According to HSE06, holes in Nd2Ti2O5S2 [I4/mmm] has an absolute Seebeck coefficient S(T = 300 K) at doping level N = 1e+18 cm⁻³ of 557 uV/K, an absolute Seebeck coefficient S(T = 300 K) at doping level N = 1e+19 cm⁻³ of 359 uV/K, an absolute Seebeck coefficient S(T = 300 K) at doping level N = 1e+20 cm⁻³ of 162 uV/K and an absolute Seebeck coefficient S(T = 300 K) at doping level N = 1e+21 cm⁻³ of 42 uV/K.
According to r2SCAN with spin–orbit coupling, conduction electrons in Ba2LaSbO6 [R-3] has an absolute Seebeck coefficient S(T = 300 K) at doping level N = 1e+18 cm⁻³ of -553 uV/K, an absolute Seebeck coefficient S(T = 300 K) at doping level N = 1e+19 cm⁻³ of -357 uV/K, an absolute Seebeck coefficient S(T = 300 K) at doping level N = 1e+20 cm⁻³ of -174 uV/K and an absolute Seebeck coefficient S(T = 300 K) at doping level N = 1e+21 cm⁻³ of -53 uV/K.
According to HSE06 with spin–orbit coupling, electrons in Ag2HgGeTe3S [Cm] has an absolute Seebeck coefficient S(T = 300 K) at doping level N = 1e+18 cm⁻³ of -262 uV/K, an absolute Seebeck coefficient S(T = 300 K) at doping level N = 1e+19 cm⁻³ of -121 uV/K and an absolute Seebeck coefficient S(T = 300 K) at doping level N = 1e+20 cm⁻³ of -66 uV/K.
At the HSE06 with spin–orbit coupling level, conduction electrons in niobium tetrabromide [C2/m] shows an absolute Seebeck coefficient S(T = 300 K) at doping level N = 1e+18 cm⁻³ of -589 uV/K, an absolute Seebeck coefficient S(T = 300 K) at doping level N = 1e+19 cm⁻³ of -392 uV/K, an absolute Seebeck coefficient S(T = 300 K) at doping level N = 1e+20 cm⁻³ of -204 uV/K and an absolute Seebeck coefficient S(T = 300 K) at doping level N = 1e+21 cm⁻³ of -65 uV/K.
At the r2SCAN with spin–orbit coupling level, electrons in SbS [P-3m1] (remark: The undoped crystal's own electrons and holes change the coefficient by 10 μV/K or more up to 10¹⁹ per cm³ at 300 K, up to 10²⁰ at 600 K and up to 10²⁰ at 900 K, and the second set's often at heavier doping and lower temperature too. Those values hang on the gap, and on giving electrons and holes the same relaxation time. r2SCAN usually makes a gap too narrow. HSE06 gives these bands a gap of 0.05 eV) shows an absolute Seebeck coefficient S(T = 300 K) at doping level N = 1e+18 cm⁻³ of -57 uV/K, an absolute Seebeck coefficient S(T = 300 K) at doping level N = 1e+19 cm⁻³ of -65 uV/K, an absolute Seebeck coefficient S(T = 300 K) at doping level N = 1e+20 cm⁻³ of -26 uV/K and an absolute Seebeck coefficient S(T = 300 K) at doping level N = 1e+21 cm⁻³ of -41 uV/K.
At the r2SCAN with spin–orbit coupling level, conduction electrons in strontium metaniobate [C2/m] shows an absolute Seebeck coefficient S(T = 300 K) at doping level N = 1e+18 cm⁻³ of -566 uV/K, an absolute Seebeck coefficient S(T = 300 K) at doping level N = 1e+19 cm⁻³ of -369 uV/K, an absolute Seebeck coefficient S(T = 300 K) at doping level N = 1e+20 cm⁻³ of -183 uV/K and an absolute Seebeck coefficient S(T = 300 K) at doping level N = 1e+21 cm⁻³ of -59 uV/K.
At the r2SCAN with spin–orbit coupling level, electrons in orthorhombic YF3 [Pnma] shows an absolute Seebeck coefficient S(T = 300 K) at doping level N = 1e+18 cm⁻³ of -722 uV/K, an absolute Seebeck coefficient S(T = 300 K) at doping level N = 1e+19 cm⁻³ of -524 uV/K, an absolute Seebeck coefficient S(T = 300 K) at doping level N = 1e+20 cm⁻³ of -326 uV/K and an absolute Seebeck coefficient S(T = 300 K) at doping level N = 1e+21 cm⁻³ of -139 uV/K.
At the HSE06 with spin–orbit coupling level, electrons in Ba2BiInS5 [Cmc21] shows an absolute Seebeck coefficient S(T = 300 K) at doping level N = 1e+18 cm⁻³ of -569 uV/K, an absolute Seebeck coefficient S(T = 300 K) at doping level N = 1e+19 cm⁻³ of -371 uV/K, an absolute Seebeck coefficient S(T = 300 K) at doping level N = 1e+20 cm⁻³ of -178 uV/K and an absolute Seebeck coefficient S(T = 300 K) at doping level N = 1e+21 cm⁻³ of -29 uV/K.
According to r2SCAN with spin–orbit coupling, conduction electrons in KIn3Cr2O8(OH)6 [R-3m] (remark: The electrons are so heavy that they may hop rather than move in bands, which the calculation assumes) has an absolute Seebeck coefficient S(T = 300 K) at doping level N = 1e+18 cm⁻³ of -767 uV/K, an absolute Seebeck coefficient S(T = 300 K) at doping level N = 1e+19 cm⁻³ of -569 uV/K, an absolute Seebeck coefficient S(T = 300 K) at doping level N = 1e+20 cm⁻³ of -370 uV/K and an absolute Seebeck coefficient S(T = 300 K) at doping level N = 1e+21 cm⁻³ of -171 uV/K.
At the r2SCAN with spin–orbit coupling level, conduction electrons in CaZnPb [P6_3mc] (remark: The undoped crystal's own electrons and holes change the coefficient by 10 μV/K or more up to 10²¹ per cm³ at 300 K, up to 10²¹ at 600 K and up to 10²¹ at 900 K, and the second set's often at heavier doping and lower temperature too. Those values hang on the overlap, and on giving electrons and holes the same relaxation time. r2SCAN can close a real gap. HSE06 gives these bands no gap) shows an absolute Seebeck coefficient S(T = 300 K) at doping level N = 1e+18 cm⁻³ of -30 uV/K, an absolute Seebeck coefficient S(T = 300 K) at doping level N = 1e+19 cm⁻³ of -31 uV/K, an absolute Seebeck coefficient S(T = 300 K) at doping level N = 1e+20 cm⁻³ of -32 uV/K and an absolute Seebeck coefficient S(T = 300 K) at doping level N = 1e+21 cm⁻³ of -28 uV/K.
According to HSE06 with spin–orbit coupling, positive charge carriers (holes) in ordered Hf0.5Zr0.5O2 [Cmmm] has an absolute Seebeck coefficient S(T = 300 K) at doping level N = 1e+18 cm⁻³ of 574 uV/K, an absolute Seebeck coefficient S(T = 300 K) at doping level N = 1e+19 cm⁻³ of 377 uV/K, an absolute Seebeck coefficient S(T = 300 K) at doping level N = 1e+20 cm⁻³ of 188 uV/K and an absolute Seebeck coefficient S(T = 300 K) at doping level N = 1e+21 cm⁻³ of 55 uV/K.
At the r2SCAN with spin–orbit coupling level, positive charge carriers (holes) in warwickite MgScO(BO3) shows an absolute Seebeck coefficient S(T = 300 K) at doping level N = 1e+18 cm⁻³ of 700 uV/K, an absolute Seebeck coefficient S(T = 300 K) at doping level N = 1e+19 cm⁻³ of 502 uV/K, an absolute Seebeck coefficient S(T = 300 K) at doping level N = 1e+20 cm⁻³ of 305 uV/K and an absolute Seebeck coefficient S(T = 300 K) at doping level N = 1e+21 cm⁻³ of 117 uV/K.
According to HSE06 with spin–orbit coupling, positive charge carriers (holes) in CuGaCOCl4 [P-1] (remark: The holes are so heavy that they may hop rather than move in bands, which the calculation assumes) has an absolute Seebeck coefficient S(T = 300 K) at doping level N = 1e+18 cm⁻³ of 755 uV/K, an absolute Seebeck coefficient S(T = 300 K) at doping level N = 1e+19 cm⁻³ of 557 uV/K, an absolute Seebeck coefficient S(T = 300 K) at doping level N = 1e+20 cm⁻³ of 358 uV/K and an absolute Seebeck coefficient S(T = 300 K) at doping level N = 1e+21 cm⁻³ of 156 uV/K.
At the HSE06 with spin–orbit coupling level, conduction electrons in trizinc diantimonide [C2/m] shows an absolute Seebeck coefficient S(T = 300 K) at doping level N = 1e+18 cm⁻³ of -31 uV/K, an absolute Seebeck coefficient S(T = 300 K) at doping level N = 1e+19 cm⁻³ of -118 uV/K and an absolute Seebeck coefficient S(T = 300 K) at doping level N = 1e+20 cm⁻³ of -22 uV/K.
According to HSE06 with spin–orbit coupling, holes in La3Au3Sb4 [I-43d] has an absolute Seebeck coefficient S(T = 300 K) at doping level N = 1e+18 cm⁻³ of 566 uV/K, an absolute Seebeck coefficient S(T = 300 K) at doping level N = 1e+19 cm⁻³ of 368 uV/K, an absolute Seebeck coefficient S(T = 300 K) at doping level N = 1e+20 cm⁻³ of 183 uV/K and an absolute Seebeck coefficient S(T = 300 K) at doping level N = 1e+21 cm⁻³ of 64 uV/K.
According to r2SCAN with spin–orbit coupling, electrons in TlP5 [Pmc21] has an absolute Seebeck coefficient S(T = 300 K) at doping level N = 1e+18 cm⁻³ of -534 uV/K, an absolute Seebeck coefficient S(T = 300 K) at doping level N = 1e+19 cm⁻³ of -340 uV/K, an absolute Seebeck coefficient S(T = 300 K) at doping level N = 1e+20 cm⁻³ of -168 uV/K and an absolute Seebeck coefficient S(T = 300 K) at doping level N = 1e+21 cm⁻³ of -52 uV/K.